Calculated properties

rock-salt BaSe (space group Fm-3m) by PBE -> CBM effective mass 0.42 m_0
BeZnS2 (space group P-4m2) by PBEsol -> CBM effective mass 0.40 m_0
spinel magnesium gallate (space group Fd-3m) by PBE -> CBM effective mass 0.29 m_0
ordered Sc0.5In0.5N (space group P-4m2), biaxially strained by +1% in the (001) plane by rSCAN -> CBM effective mass 0.28 m_0
vacancy-ordered double perovskite rubidium hexachlorozirconate (space group Fm-3m), at the lattice parameters of Rb2TiCl6 by PBE (remark: doubtful) -> CBM effective mass 1.64 m_0